At the LDA level, tetragonal AgCr₂BiF₈ in I422 shows a net moment of 0.7 μB per atom.

According to HSE06, tetragonal ordered Ta₂Si₀.₂₅Ge₀.₇₅ in P422 has a density of states within about 0.4 eV of the Fermi level of 0.445 states/eV per atom, a shear modulus (Hill average) of 109.8 GPa, a Young's modulus (Hill average) of 282.9 GPa, an elastic constant C11 of 339.1 GPa, an elastic constant C12 of 173.3 GPa and an elastic constant C13 of 168.7 GPa.

According to PBEsol, tetragonal Cd₂HgZnTe₄ in P4̄m2 (remark: without LO-TO splitting) has a top optical phonon of 175 cm⁻¹.

At the HSE06 level, Ti2W2CN in Imm2 shows a volume of 12 Å³ per atom.